Calculated properties

BaCa2Sb2 (P-3m1), (10-11) surface, ending in Ca over Sb | r2SCAN+rVV10 | average surface stress (fxx + fyy)/2 (positive in tension): 0.5 N/m
Y6FeSb2(10-10) slab (P-62m, hexagonal), Y-terminated, with Sb and Y beneath | r2SCAN+rVV10 | average surface stress (fxx + fyy)/2 (positive in tension): 0.1 N/m
ScRhSi (Pnma), (001) surface, ending in Sc over Si | r2SCAN | average surface stress (fxx + fyy)/2 (positive in tension): 1.0 N/m
HfV2Ga4(100) slab (I4/mmm, tetragonal), terminated by 2 Ga, with HfV2 beneath | r2SCAN | average surface stress (fxx + fyy)/2 (positive in tension): 3.0 N/m